Calculated properties

AlScO3 (space group R32) was studied in DFT-PBEsol, where its CBM effective mass equals 1.81 m_0.

An isolated sheet of gamma-InSe (3-layer) was studied in PBE+D3(BJ), where its CBM effective mass equals 0.14 m_0.

Within DFT-PBE, MgZnCdO3 (space group Cm) is found to have a CBM effective mass of 0.18 m_0.

Within GLLB-SC, a sheet of MgZnCl4 (space group P2/m) (1 layer) (remark: doubtful) is found to have a CBM effective mass of 0.69 m_0.

Within PBE+D3(BJ), a sheet of Sn5ZnO6 (space group Pm) (2 layers) is found to have a CBM effective mass of 0.69 m_0.

Within AM05, Sn$_{2}$GeSiO$_{8}$ (space group #2) is found to have a CBM effective mass of 0.25 m_0.

TaNb$_{3}$N$_{4}$O$_{4}$ (space group #8) was studied in DFT-PBE, where its CBM effective mass equals 1.35 m_0.

SnSiGe$_{2}$O$_{8}$ (space group #2) was studied in TASK, where its CBM effective mass equals 0.32 m_0.

MgZn4SSe4 (space group R3m) was studied in DFT-r2SCAN, where its CBM effective mass equals 0.16 m_0.

Li$_{3}$Al$_{2}$GaO$_{6}$ (space group #12) was studied in DFT-PBEsol, where its CBM effective mass equals 0.51 m_0.

Within DFT-PBE, ScAl$_{5}$N$_{6}$ (space group #157) is found to have a CBM effective mass of 1.10 m_0.

Within DFT (LDA), an isolated sheet of ScBiSb$_{2}$Te$_{6}$ (space group #8) (1-layer slab) (remark: doubtful) is found to have a CBM effective mass of 0.16 m_0.

Within DFT-PBE, Y$_{2}$TaNbO$_{8}$ (space group #3) is found to have a CBM effective mass of 3.42 m_0.

Mg$_{2}$HfSiAs$_{4}$ (space group #82) was studied in DFT-PBEsol, where its CBM effective mass equals 0.43 m_0.

Within r²SCAN+rVV10, SnGeSeTe (space group #160) is found to have a CBM effective mass of 0.26 m_0.

AsCl3F3KRb2 (space group Fmm2) was studied in DFT-r2SCAN (remark: doubtful), where its CBM effective mass equals 1.39 m_0.